DFT results

formula & symmetry & system & theory & result \\
\hline
ordered Ga0.25In0.75P0.75As0.25 & Pm, No. 6 & - & r2SCAN & E_f -0.38 eV atom⁻¹ \\
MgHg5Te6 & P3m1 & +1.5% uniaxial strain along [11-20] & r2SCAN & cell volume per atom 35.5 Å³/atom \\
Hf3Sn2 & P4/mbm, No. 127 & - & SevenNet-l3i5 (machine-learned potential) & cell volume per atom 22.2 Å³/atom \\
FeCo3Al2 & P4/mmm, No. 123 & +1% uniaxial strain along [001] & PBEsol+DMFT & max. long-lived d moment (PM state) 2.517 μB; largest equal-time local magnetic moment of any d shell 2.744 μB \\